{"compound": "Ho2Pd6Be", "space_group": "Fm-3m", "system": "(111) surface", "method": "r2SCAN", "work function [eV]": 4.53}
{"compound": "MgSc2Ge2", "space_group": "#127", "system": "(211)-oriented surface", "method": "r2SCAN", "work function [eV]": 3.85}